First-principles data

r2SCAN+rVV10 run on BN on HfNCl finished: interlayer binding energy per unit area = 15.0 meV Å⁻², interlayer distance = 3.38 Å, interfacial dipole shift = -0.0197 eV
r2SCAN+rVV10 run on cadmium chloride/WSSe vdW heterojunction finished: interlayer binding energy per unit area = 12.6 meV Å⁻², interlayer distance = 3.48 Å, interfacial dipole shift = -0.0492 eV
r2SCAN+rVV10 run on indium oxychloride/Mo₀.₅W₀.₅Te₂ vdW heterojunction finished: interlayer binding energy per unit area = 11.7 meV Å⁻², interlayer distance = 3.58 Å, interfacial dipole shift = 0.0112 eV
r2SCAN+rVV10 run on gallium telluride/Mo₀.₇₅W₀.₂₅Te₂ vdW heterojunction finished: interlayer binding energy per unit area = 14.1 meV Å⁻², interlayer distance = 3.88 Å, interfacial dipole shift = -0.0315 eV
r2SCAN+rVV10 run on magnesium bromide/BiClTe vdW heterojunction finished: interlayer binding energy per unit area = 9.45 meV Å⁻², interlayer distance = 3.70 Å, interfacial dipole shift = -0.0841 eV
r2SCAN+rVV10 run on Mo₀.₇₅W₀.₂₅Te₂/MoTeS vdW heterojunction finished: interlayer binding energy per unit area = 18.0 meV Å⁻², interlayer distance = 3.56 Å, interfacial dipole shift = -0.217 eV
r2SCAN+rVV10 run on yttrium oxybromide/hafnium disulfide vdW heterojunction finished: interlayer binding energy per unit area = 11.8 meV Å⁻², interlayer distance = 3.42 Å, interfacial dipole shift = -0.0758 eV
r2SCAN+rVV10 run on tin monosulfide/germanium diiodide vdW heterojunction finished: interlayer binding energy per unit area = 13.8 meV Å⁻², interlayer distance = 3.56 Å, interfacial dipole shift = 0.0867 eV
r2SCAN+rVV10 run on YOI on PdS2 finished: interlayer binding energy per unit area = 12.5 meV Å⁻², interlayer distance = 3.49 Å, interfacial dipole shift = -0.0849 eV
r2SCAN+rVV10 run on cadmium chloride/phosphorene vdW heterojunction finished: interlayer binding energy per unit area = 12.1 meV Å⁻², interlayer distance = 3.46 Å, interfacial dipole shift = -0.0823 eV
r2SCAN+rVV10 run on InSe on PbI2 finished: interlayer binding energy per unit area = 9.51 meV Å⁻², interlayer distance = 3.63 Å, interfacial dipole shift = 0.0534 eV
r2SCAN+rVV10 run on molybdenum diselenide/titanium nitride bromide vdW heterojunction (remark: unreliable, as it has next to no gap) finished: interlayer binding energy per unit area = 13.3 meV Å⁻², interlayer distance = 3.52 Å, interfacial dipole shift = 0.0550 eV
r2SCAN+rVV10 run on BiOCl on MoSi2N4 finished: interlayer binding energy per unit area = 15.8 meV Å⁻², interlayer distance = 3.23 Å, interfacial dipole shift = 0.0136 eV
r2SCAN+rVV10 run on calcium iodide/cadmium iodide vdW heterojunction finished: interlayer binding energy per unit area = 8.14 meV Å⁻², interlayer distance = 3.86 Å, interfacial dipole shift = -0.0114 eV
r2SCAN+rVV10 run on indium oxychloride/cadmium iodide vdW heterojunction finished: interlayer binding energy per unit area = 8.31 meV Å⁻², interlayer distance = 3.56 Å, interfacial dipole shift = -0.0115 eV
r2SCAN+rVV10 run on ZrSSe/WTeS vdW heterojunction finished: interlayer binding energy per unit area = 15.7 meV Å⁻², interlayer distance = 3.36 Å, interfacial dipole shift = 0.0432 eV
r2SCAN+rVV10 run on carbon monofluoride/germanium monosulfide vdW heterojunction finished: interlayer binding energy per unit area = 13.4 meV Å⁻², interlayer distance = 3.05 Å, interfacial dipole shift = -0.0578 eV
r2SCAN+rVV10 run on SnSb₂Te₄/molybdenum diselenide vdW heterojunction finished: interlayer binding energy per unit area = 15.8 meV Å⁻², interlayer distance = 3.60 Å, interfacial dipole shift = -0.0394 eV
r2SCAN+rVV10 run on PtTeSe/zirconium disulfide vdW heterojunction finished: interlayer binding energy per unit area = 14.5 meV Å⁻², interlayer distance = 3.31 Å, interfacial dipole shift = -0.0644 eV
r2SCAN+rVV10 run on MoSi₂N₄/bismuth telluride vdW heterojunction finished: interlayer binding energy per unit area = 15.7 meV Å⁻², interlayer distance = 3.53 Å, interfacial dipole shift = -0.140 eV
r2SCAN+rVV10 run on WSeTe on PtS2 finished: interlayer binding energy per unit area = 16.2 meV Å⁻², interlayer distance = 3.64 Å, interfacial dipole shift = -0.182 eV
r2SCAN+rVV10 run on BiTeI on Bi2Se3 finished: interlayer binding energy per unit area = 11.7 meV Å⁻², interlayer distance = 3.52 Å, interfacial dipole shift = -0.0497 eV
r2SCAN+rVV10 run on GeBi₂Te₄/hafnium disulfide vdW heterojunction finished: interlayer binding energy per unit area = 14.0 meV Å⁻², interlayer distance = 3.48 Å, interfacial dipole shift = -0.147 eV
r2SCAN+rVV10 run on SnO on PtSTe finished: interlayer binding energy per unit area = 12.0 meV Å⁻², interlayer distance = 3.96 Å, interfacial dipole shift = -0.0648 eV